Calculations on a (010)-oriented surface of Ti2N2O [Cmc21, #36] (12.0 Å film) with LDA yield a computed band gap of 1.98 eV.

Calculations on TiPtSSe3 [C2/m, #12] with LDA yield a computed band gap of 0.00 eV.